Neutral fluorine in an interstitial position ($\mathrm{F_{i}}$) in MoNbSeTe$_3$ (P3m1) (24-atom host supercell, chemical potentials taken from the elemental phases) was studied in rVV10, where its formation enthalpy equals -2.52 eV. a Cl$_4$Cs$_2$O$_2$Ru(101) slab (I4/mmm) (11.6 Å thick) was studied in r2SCAN+rVV10, where its electron affinity χ equals 4.70 eV.